PBEsol on rescaled r2SCAN geometries run on Mo (molybdenum) [Im3̄m, no. 229], F–F complex, with each F sitting off-centre in its own Mo vacancy,, 108-atom host supercell (remark: not checked against measurements; may include binding to the vacancy beside F; the two sharing one site, which wasn't tried, may be lower; the interaction reaches far, so further shells and periodic images may matter; only an order of magnitude, with no vibrational entropy) finished: log₁₀ K_eq for the pairing reaction X + Y ⇌ XY at 100 °C (dilute limit, concentrations normalized per host atom) = 26.7, log₁₀ K_eq for the pairing reaction X + Y ⇌ XY at 400 °C (dilute limit, concentrations normalized per host atom) = 14.6